Calculated properties

When SnSi3C4 (Amm2) (+4.5% uniaxial strain along [001]) is calculated with PET-OMat-S (machine-learned potential), the energy relative to the unstrained cell is 19.67 meV/atom and the uniaxial stress, positive in tension is 12.16 GPa.

When NaAlTe$_{2}$ (I4/mcm, #140) (ε$_{biax}$ = -1.5% in the (001) plane) is calculated with PBE, the volume is 29 Å³/atom.

When MoNbCN (R3m, #160) (under 6 GPa pressure) is calculated with PBE, the density of states within about 0.2 eV of the Fermi level is 0.383 states/eV per atom and the mean Fermi velocity is 5.322 10⁵ m/s.

We ran PBEsol on SrTi$_{3}$O$_{6}$ (P4/mmm, #123) and found that its net moment is 0.2 μB/atom.

In experiments on ScAl (Pm-3m), a = 3.45 Å (CsCl type, 298 K). When B2 ScAl (Pm-3m) is calculated with PBEsol, the lattice constant a is 3.344 Å, the density is 3.194 g/cm³ and the mean distance to the nearest neighbour is 2.896 Å.

We ran PBEsol on NbSnS$_{2}$ (P6$_{3}$/mmc, #194) (remark: doubtful) and found that its density of states within about 0.2 eV of the Fermi level is 0.330 states/eV per atom.

We ran PBE on CoCuSi$_{2}$ (Pmn2$_{1}$, #31) (ε$_{biax}$ = -2.25% in the (100) plane) and found that its density of states within about 0.2 eV of the Fermi level is 0.344 states/eV per atom and its energy relative to the unstrained cell is 6.512 meV/atom.

We ran SCAN on CrCdTe$_{2}$ (R3m, #160) and found that its density of states within about 0.2 eV of the Fermi level is 0.465 states/eV per atom, its mean Fermi velocity is 3.808 10⁵ m/s, its spin polarisation near the Fermi level is 100 % and its largest spin moment on one atom is 3.593 μB.